Compound, Symmetry, Functional, Result
MnFeAl, P63/mmc, r2SCAN meta-GGA, largest atomic moment 3.48 μB; magnetisation 1.73 T; size of the spin polarisation at Fermi level 40 %; lead of parallel spins over the best other order 27 meV per magnetic atom
Li2PbSiS4, I-42m, r2SCAN meta-GGA, bulk modulus 46 GPa